[RPBE] O vacancy near the interface of SiO2 on polar GaN surfaces, 6.1 Å into the amorphous SiO2 from interface 1, the Ga face, (0001), of GaN against SiO2, total charge 0, reaction: Si-Si + H2 → Si-H + H-Si (remark: one path at one site in one model; may include a change elsewhere in the stack; not checked against measurements): initial-state energy, EIS, with the lone neutral site and H2 in the gas phase as the energy zero = 0.35 eV, ETS − E(site⁰) − E(H2, gas) = 2.50 eV, final-state energy relative to the isolated neutral site and gas-phase H2 = -1.33 eV
[HSE06] vacant O site near the interface of La-doped HfO2/SiO2 on Si(001), 1.8 Å into the amorphous HfO2 from interface 2, the first interface of SiO2 with HfO2, total charge 0, reaction: among the atoms of the O vacancy + H2, a step that breaks La-H, Hf-H and Hf-H and forms La-H, Hf-H and Hf-H (remark: one path at one site in one model; not checked against measurements): initial-state energy, EIS, with the lone neutral site and H2 in the gas phase as the energy zero = -1.57 eV, final-state energy relative to the isolated neutral site and gas-phase H2 = -1.57 eV
[r²SCAN] O vacancy near the interface of SiO2 on polar Al0.25Ga0.75N surfaces, 1.1 Å into the amorphous SiO2 from interface 2, the N face, (000-1), of Al0.25Ga0.75N against SiO2, total charge 0, reaction: Si-Si + H2 → Si-H + H-Si (remark: one path at one site in one model; not checked against measurements): initial-state energy, EIS, with the lone neutral site and H2 in the gas phase as the energy zero = -0.01 eV, ETS − E(site⁰) − E(H2, gas) = 2.41 eV, final-state energy relative to the isolated neutral site and gas-phase H2 = 0.64 eV
[HISS] an O vacancy near the interface of amorphous HfO2 on amorphous SiO2 (model 2), 1.2 Å into the amorphous SiO2 from interface 1, total charge 0, reaction: Si-Si + H2 → Si-H + H-Si (remark: one path at one site in one model; an end point may not be fully relaxed; may include a change elsewhere in the stack; not checked against measurements): initial-state energy, EIS, with the lone neutral site and H2 in the gas phase as the energy zero = -0.02 eV, ETS − E(site⁰) − E(H2, gas) = 2.60 eV
[HISS] O vacancy close to the o-Hf0.5Zr0.5O2(100)/a-Al2O3 heterointerface, 2.3 Å into the amorphous Al2O3 from interface 1, total charge 0, reaction: the O vacancy + H2 → 2 H on its cations (remark: one path at one site in one model; not checked against measurements): initial-state energy, EIS, with the lone neutral site and H2 in the gas phase as the energy zero = 0.57 eV, ETS − E(site⁰) − E(H2, gas) = 1.53 eV, final-state energy relative to the isolated neutral site and gas-phase H2 = -0.74 eV
[HISS] ordinary Si–O bond near the interface between the SiO2 film and the Ge(001) surface, 1.8 Å into the amorphous SiO2 from interface 1, total charge 0, reaction: Si-O + H2 → Si-H + H-O (remark: one path at one site in one model; may include a change elsewhere in the stack; not checked against measurements): initial-state energy, EIS, with the lone neutral site and H2 in the gas phase as the energy zero = 0.01 eV, ETS − E(site⁰) − E(H2, gas) = 2.53 eV, final-state energy relative to the isolated neutral site and gas-phase H2 = 1.11 eV
[RPBE] V_O near the SiO2/polar-face 4H-SiC interface (model 3), 1.9 Å into the amorphous SiO2 from interface 1, the Si face, (0001), of 4H-SiC against SiO2, total charge 0, reaction: Si-Si + H2 → Si-H + H-Si (remark: one path at one site in one model; the reactants have a lower arrangement; not checked against measurements): initial-state energy, EIS, with the lone neutral site and H2 in the gas phase as the energy zero = 0.32 eV